DFT results

PET-OMat-S (machine-learned potential) run on monoclinic Hf2ZrTi6CN2 in Cm finished: bulk modulus = 133 GPa
MACE-MPA-0 (machine-learned potential) run on orthorhombic Rb5LiO6 in Imm2 finished: bulk modulus = 22 GPa
r²SCAN run on Sc2SbAsSe6 in Pm finished: bulk modulus = 27 GPa
PET-OMat-S (machine-learned potential) run on monoclinic Fe6Co4NiPd in C2/m finished: bulk modulus = 169 GPa
SevenNet-0 (machine-learned potential) run on monoclinic Mg2CdTeSe2 in Cc finished: bulk modulus = 40 GPa
PET-OMAD-S (machine-learned potential) run on Al4P2AsSb in Amm2 finished: bulk modulus = 69 GPa
GGA-PBEsol run on monoclinic BaCO3 finished: bulk modulus = 52 GPa; vs expt.: BaCO3 (witherite, Pnma): bulk modulus 50 GPa (isothermal, pressure derivative assumed 4, DAC compression)
HSE run on trigonal SrLaAg2Sn2 in P-3m1 finished: bulk modulus = 47 GPa